Relaxed structures from a DFT study of the etch step HBr(g) → Br (on 1 Zr) + H (on 1 O), with the surface's Zr-F and Zr-F formed, and O-Zr and Zr-F parted (HBr splitting its H-Br bond, starting over Zr and O) on fluorinated monoclinic ZrO2(-111), with 18.0 F per nm²

They can include metastable forms, forms that only their symmetry keeps from distorting, and reference structures, such as a clean host or a free molecule. Many lattices were held, and may come from another functional. Learned potentials proposed many of the starting structures, and made any amorphous part.

A slab (1 Br, 48 F, 1 H, 48 O and 36 Zr atoms), relaxed in r2SCAN+rVV10 with the first 48 atoms held:
134
Lattice="11.9703 0 0 -4.9808 11.1149 0 0 0 27.5" pbc="T T F"
F 9.416 1.998 6.005
F 3.769 5.708 6.004
F -1.879 9.416 6
F 6.556 1.361 6.582
F 0.907 5.067 6.582
F 7.224 8.771 6.582
F 2.499 2.951 6.812
F 8.819 6.657 6.812
F 3.168 10.36 6.813
F -0.054 2.424 6.918
F 6.268 6.127 6.92
F 0.618 9.832 6.919
F 1.662 0.015 7.116
F 7.983 3.722 7.116
F 2.332 7.427 7.116
F 10.669 0.321 7.457
F 5.018 4.027 7.456
F -0.633 7.733 7.457
Zr 9.733 2.516 7.792
Zr 4.082 6.221 7.793
Zr -1.568 9.925 7.79
O 4.276 0.652 7.855
O -1.375 4.358 7.854
O 4.945 8.062 7.856
Zr 6.382 0.217 8.083
Zr 0.73 3.923 8.081
Zr 7.05 7.628 8.082
Zr 3.832 2.529 8.253
Zr -1.818 6.235 8.253
Zr 4.502 9.94 8.254
F 8.421 0.907 8.529
F 2.77 4.612 8.528
F -2.88 8.319 8.529
Zr 0.496 0.382 8.725
Zr 6.815 4.087 8.724
Zr 1.165 7.793 8.724
F 1.828 2.098 8.913
F 8.149 5.802 8.914
F 2.499 9.507 8.915
O 5.924 2.207 8.965
O 0.273 5.912 8.964
O 6.593 9.617 8.966
O -0.662 2.122 9.224
O 5.658 5.827 9.225
O 0.008 9.533 9.225
O 8.57 3.279 9.473
O 2.92 6.984 9.473
O -2.73 10.69 9.473
O 3.842 2.992 10.219
O -1.806 6.661 10.188
O 4.526 10.391 10.198
O 6.644 0.279 10.525
O 1.006 3.893 10.512
O 7.348 7.639 10.515
O 0.232 0.285 10.845
O 6.549 3.997 10.844
O 0.889 7.72 10.826
Zr -0.05 5.718 11.1
Zr 6.209 9.423 11.145
Zr 5.521 2.048 11.159
O 4.938 7.857 11.245
O 4.227 0.473 11.281
Zr -0.278 2.355 11.324
O -1.38 4.162 11.321
Zr 0.385 9.788 11.328
Zr 6.052 6.061 11.355
Zr 8.622 3.558 11.525
Zr -2.691 10.936 11.528
O 9.729 1.745 11.581
O 4.116 5.435 11.615
Zr 2.961 7.248 11.555
O -1.587 9.141 11.573
Zr 8.429 0.171 11.745
Zr -2.878 7.549 11.74
Zr 2.776 3.894 11.811
O 2.422 9.358 11.994
O 1.758 1.885 12.106
O 8.122 5.585 12.086
O 1.715 5.669 12.207
O 7.32 1.99 12.384
O -3.988 9.324 12.399
O -1.147 6.659 12.623
O 5.14 10.331 12.691
O 4.403 2.894 12.761
O 6.15 6.398 13.426
O 0.44 10.141 13.398
O -0.248 2.632 13.451
O 3.498 7.738 13.578
O -2.309 11.098 13.64
O 9.031 3.734 13.664
O 8.056 0.038 13.92
F 0.889 7.582 13.919
F 0.147 0.031 14.046
F 6.42 3.837 13.999
O -3.164 7.336 13.959
O 2.263 3.641 14.093
Zr 2.198 9.243 14.123
Zr 1.533 1.68 14.198
F 0.027 5.106 14.163
Zr 7.843 5.484 14.247
F 5.623 1.392 14.546
Zr -1.057 7.075 14.545
F 6.229 8.8 14.518
Zr 7.684 2.086 14.625
Zr -3.607 9.348 14.681
Zr 5.103 10.797 14.697
Zr 4.407 3.423 14.761
O 3.945 5.334 14.794
O 9.705 1.642 14.985
Zr -1.245 3.377 15.023
Zr 4.867 7.12 15.027
O -1.528 8.951 15.018
Zr -0.682 10.806 15.103
F 3.316 1.748 15.4
Zr 1.823 5.308 15.419
F -2.131 5.474 15.414
F 3.872 9.334 15.509
F 0.278 1.968 15.77
F 8.093 3.777 15.824
F 6.658 5.99 15.786
F 1.071 9.675 15.768
F 2.64 7.094 15.909
F -3.035 10.91 15.898
F 0.221 6.669 16.111
F 7.522 1.194 16.34
F 5.515 3.244 16.32
F 0.21 4.252 16.337
F 8.072 8.377 16.289
F 6.107 10.614 16.329
F 2.731 4.136 16.665
F 4.475 0.075 16.947
F 5.027 7.501 16.88
H 8.824 2.155 17.649
Br 10.072 2.812 17.933

A slab (1 Br, 48 F, 1 H, 48 O and 36 Zr atoms), relaxed in r2SCAN+rVV10 with the first 48 atoms held:
134
Lattice="11.9703 0 0 -4.9808 11.1149 0 0 0 27.5" pbc="T T F"
F 9.416 1.998 6.005
F 3.769 5.708 6.004
F -1.879 9.416 6
F 6.556 1.361 6.582
F 0.907 5.067 6.582
F 7.224 8.771 6.582
F 2.499 2.951 6.812
F 8.819 6.657 6.812
F 3.168 10.36 6.813
F -0.054 2.424 6.918
F 6.268 6.127 6.92
F 0.618 9.832 6.919
F 1.662 0.015 7.116
F 7.983 3.722 7.116
F 2.332 7.427 7.116
F 10.669 0.321 7.457
F 5.018 4.027 7.456
F -0.633 7.733 7.457
Zr 9.733 2.516 7.792
Zr 4.082 6.221 7.793
Zr -1.568 9.925 7.79
O 4.276 0.652 7.855
O -1.375 4.358 7.854
O 4.945 8.062 7.856
Zr 6.382 0.217 8.083
Zr 0.73 3.923 8.081
Zr 7.05 7.628 8.082
Zr 3.832 2.529 8.253
Zr -1.818 6.235 8.253
Zr 4.502 9.94 8.254
F 8.421 0.907 8.529
F 2.77 4.612 8.528
F -2.88 8.319 8.529
Zr 0.496 0.382 8.725
Zr 6.815 4.087 8.724
Zr 1.165 7.793 8.724
F 1.828 2.098 8.913
F 8.149 5.802 8.914
F 2.499 9.507 8.915
O 5.924 2.207 8.965
O 0.273 5.912 8.964
O 6.593 9.617 8.966
O -0.662 2.122 9.224
O 5.658 5.827 9.225
O 0.008 9.533 9.225
O 8.57 3.279 9.473
O 2.92 6.984 9.473
O -2.73 10.69 9.473
O 3.838 2.979 10.211
O -1.81 6.634 10.198
O 4.521 10.383 10.195
O 6.631 0.278 10.512
O 0.999 3.904 10.521
O 7.348 7.628 10.517
O 0.221 0.272 10.842
O 6.548 3.999 10.845
O 0.897 7.714 10.826
Zr -0.054 5.721 11.109
Zr 6.211 9.417 11.134
Zr 5.522 2.043 11.151
O 4.933 7.86 11.242
O 4.226 0.467 11.314
Zr -0.289 2.35 11.344
Zr 0.37 9.783 11.315
O -1.372 4.161 11.385
Zr 6.053 6.057 11.357
Zr 2.968 7.255 11.549
O -1.612 9.138 11.522
Zr -2.704 10.927 11.525
O 9.718 1.737 11.552
Zr 8.615 3.541 11.552
O 4.106 5.443 11.569
Zr 8.417 0.186 11.732
Zr -2.878 7.544 11.747
Zr 2.767 3.895 11.79
O 2.411 9.379 11.984
O 1.729 1.873 12.09
O 8.148 5.558 12.108
O 1.716 5.678 12.262
O 7.299 1.988 12.376
O -3.996 9.309 12.404
O -1.091 6.746 12.62
O 4.373 2.897 12.736
O 5.146 10.344 12.677
O 6.2 6.471 13.399
O 0.374 9.996 13.395
O -0.338 2.487 13.5
O 3.494 7.791 13.58
O -2.338 11.069 13.64
O 9.023 3.649 13.719
O 8.083 0.085 13.902
F 6.381 3.883 13.878
O 2.231 3.613 13.978
O -3.149 7.321 13.952
F 1.004 7.456 14.032
F -0.073 5.055 14.092
Zr 2.181 9.283 14.099
F -4.831 11.084 14.092
Zr 1.499 1.662 14.186
F 5.557 1.265 14.341
Zr 7.847 5.459 14.251
O 3.959 5.362 14.491
F 6.186 8.821 14.504
Zr -1.044 7.081 14.556
Zr 7.498 2.119 14.727
Zr 4.367 3.45 14.698
Zr -3.609 9.316 14.677
Zr 5.087 10.753 14.671
Zr 4.878 7.122 14.999
Zr -1.195 3.438 15.131
O -1.544 8.923 15.066
Zr -0.721 10.791 15.121
Zr 1.878 5.377 15.157
O 9.613 1.618 15.318
F 3.305 1.746 15.353
F -2.145 5.491 15.411
F 3.831 9.361 15.513
F 6.529 5.87 15.74
F 0.281 1.907 15.785
F 7.983 3.834 15.81
F 1.044 9.651 15.757
F -2.985 10.848 15.922
F 2.793 6.971 15.984
F 5.729 2.966 16.051
F 0.23 6.588 16.088
F 0.565 4.202 16.167
F 7.382 1.005 16.275
H 9.639 1.64 16.329
F 7.996 8.318 16.254
F 6.039 10.629 16.337
F 3.028 4.148 16.354
F 5.144 7.607 16.814
F 4.504 0.139 16.932
Br 10.24 3.179 17.702

A slab (1 Br, 48 F, 1 H, 48 O and 36 Zr atoms), relaxed in r2SCAN+rVV10 with the first 48 atoms held:
134
Lattice="11.9703 0 0 -4.9808 11.1149 0 0 0 27.5" pbc="T T F"
F 9.416 1.998 6.005
F 3.769 5.708 6.004
F -1.879 9.416 6
F 6.556 1.361 6.582
F 0.907 5.067 6.582
F 7.224 8.771 6.582
F 2.499 2.951 6.812
F 8.819 6.657 6.812
F 3.168 10.36 6.813
F -0.054 2.424 6.918
F 6.268 6.127 6.92
F 0.618 9.832 6.919
F 1.662 0.015 7.116
F 7.983 3.722 7.116
F 2.332 7.427 7.116
F 10.669 0.321 7.457
F 5.018 4.027 7.456
F -0.633 7.733 7.457
Zr 9.733 2.516 7.792
Zr 4.082 6.221 7.793
Zr -1.568 9.925 7.79
O 4.276 0.652 7.855
O -1.375 4.358 7.854
O 4.945 8.062 7.856
Zr 6.382 0.217 8.083
Zr 0.73 3.923 8.081
Zr 7.05 7.628 8.082
Zr 3.832 2.529 8.253
Zr -1.818 6.235 8.253
Zr 4.502 9.94 8.254
F 8.421 0.907 8.529
F 2.77 4.612 8.528
F -2.88 8.319 8.529
Zr 0.496 0.382 8.725
Zr 6.815 4.087 8.724
Zr 1.165 7.793 8.724
F 1.828 2.098 8.913
F 8.149 5.802 8.914
F 2.499 9.507 8.915
O 5.924 2.207 8.965
O 0.273 5.912 8.964
O 6.593 9.617 8.966
O -0.662 2.122 9.224
O 5.658 5.827 9.225
O 0.008 9.533 9.225
O 8.57 3.279 9.473
O 2.92 6.984 9.473
O -2.73 10.69 9.473
O 3.851 2.962 10.198
O -1.797 6.673 10.197
O 4.523 10.374 10.209
O 6.662 0.244 10.526
O 1.002 3.944 10.51
O 7.324 7.656 10.516
O 0.223 0.289 10.843
O 6.545 3.99 10.841
O 0.894 7.7 10.84
Zr 5.554 2.021 11.128
Zr -0.092 5.724 11.123
Zr 6.226 9.433 11.14
O 4.252 0.462 11.311
Zr -0.286 2.362 11.339
O -1.403 4.167 11.303
Zr 6.037 6.069 11.336
O 4.922 7.872 11.319
Zr 0.39 9.774 11.342
Zr 8.608 3.543 11.54
Zr 2.954 7.241 11.546
Zr -2.693 10.953 11.547
O 9.719 1.736 11.568
O 4.069 5.44 11.557
O -1.575 9.149 11.569
Zr 2.767 3.883 11.748
Zr -2.876 7.589 11.746
Zr 8.428 0.17 11.769
O 1.778 1.909 12.035
O 8.096 5.615 12.028
O 2.453 9.312 12.04
O 7.324 1.955 12.387
O 1.665 5.66 12.364
O -3.974 9.37 12.371
O 4.474 2.941 12.678
O -1.173 6.633 12.679
O 5.145 10.34 12.719
O -0.248 2.645 13.404
O 6.057 6.314 13.405
O 0.427 10.041 13.409
O 2.663 0.087 13.666
O 8.976 3.795 13.658
O 3.322 7.467 13.66
O 2.399 3.7 13.901
O -3.245 7.393 13.892
O 3.068 11.091 13.923
F 0.177 0.117 13.951
F 6.498 3.805 13.965
F 0.843 7.507 13.968
Zr 1.509 1.826 14.145
Zr 7.826 5.529 14.141
Zr 2.181 9.218 14.15
F 5.534 1.298 14.346
F -0.103 4.987 14.363
F 6.24 8.665 14.35
Zr 4.486 3.367 14.63
Zr -1.159 7.06 14.628
Zr 7.602 1.983 14.738
Zr 5.185 10.77 14.677
Zr 1.946 5.684 14.8
Zr -3.679 9.38 14.79
O 9.699 1.545 14.943
O 4.047 5.247 15.029
O -1.569 8.948 14.984
Zr -1.416 3.387 15.104
Zr 4.909 7.086 15.102
Zr -0.732 10.8 15.111
F 3.286 1.883 15.437
F -2.359 5.569 15.433
F 3.989 9.242 15.4
F 0.323 2.149 15.758
F 6.664 5.883 15.76
F 1.02 9.585 15.768
F 8.413 3.421 15.977
F 2.744 7.167 15.982
F 6.659 10.288 16.021
F -2.835 10.838 15.994
F 5.816 2.979 16.071
F 0.189 6.647 16.069
F 7.338 0.861 16.258
F 1.771 4.518 16.289
F 8.179 8.189 16.275
F 4.599 0.222 16.89
F -1.079 3.893 16.892
F 5.255 7.619 16.884
Br 9.735 0.052 18.036
H 8.421 0.596 18.124
